Calculated properties

r2SCAN on r2SCAN+rVV10 geometries gives a surface Rh atom (bonded to 9 Rh, and to Cl and W of the adsorbate; 0.1 Å above the adsorbate-free surface's top heavy atom; one of 2 alike) beside reacted WCl6 (split into Cl5W (on Rh) and Cl (on Rh)) on pristine Rh(111) (coverage 1.01 × 10¹⁴ cm⁻²) (remark: other products may be lower) a ground-state q_Bader(Rh) of 0.02 e and an atoms-in-molecules (AIM) charge on Rh with the core vacancy present and its charge counted of -0.10 e.